Simulation summary

With r2SCAN+rVV10 on rescaled rev-vdW-DF2 geometries, we obtain for subsurface hydrogen occupying an interstitial position in Nb(110) (areal hydrogen concentration 1.6 nm⁻², lowest-energy configuration with the atom 2.15–4.3 Å below the surface) an energy change per hydrogen atom absorbed from H2 gas (negative if energy is released) of -0.54 eV.
With rev-vdW-DF2, we obtain for subsurface H interstitial in Si/Ti-terminated C54-TiSi2(131) (lattice labelled with a < b < c, θ = 1.4 H atoms nm⁻², preferred site 2.15–4.3 Å deep) (remark: this method missed its lab check on pure metals) an energy change per hydrogen atom absorbed from H2 gas (negative if energy is released) of 0.42 eV and an energy difference ΔE with respect to H at the surface adsorption site of 0.70 eV.